Computed values

monoclinic AuInSn in C2/m | r2SCAN | density of states within about 0.4 eV of the Fermi energy 0.415 states/eV per atom | Voigt–Reuss–Hill shear modulus 11.72 GPa | isotropic Young's modulus in the Voigt–Reuss–Hill (VRH) scheme 32.93 GPa | Poisson's ratio ν_H in the Hill approximation 0.405 | longitudinal wave velocity of the polycrystalline aggregate 2.763 km s⁻¹ | v_t (polycrystal) 1.103 km s⁻¹
CoIn6 in P4/mmm, Pb substituting for In (site 2 of 3), 1 in 24 | rVV10 | density of states within about 0.4 eV of the Fermi energy 0.636 states/eV per atom